Computed values

formula & system & method & remark & result \\
\hline
O-vacancy defect in an a-In-Ti-O film composition of In:Ti = 5:1 (atomic) & 19 sampled sites that can trap electrons, Fermi level at the conduction band minimum & HISS & a learned potential made the glass; not checked against measurements; single trapped electrons weren't searched, and may be lower in hybrids & percentage of sites favoring the +2 charge state energetically 68 %; percentage of sites favoring the 0 charge state energetically 32 % \\
bare TiN(100) & Al atom (bonded to C and 2 Cl, and to N of the surface) of intact adsorbed AlMeCl2, coverage 0.86 per nm² & r2SCAN on r2SCAN+rVV10 geometries & - & Al Bader charge (ground state) 2.34 e; Bader charge of Al with the core hole (hole charge included) 2.40 e; core-hole-induced increase in the adsorbate's Bader electron count (overestimates CT) 0.55 \\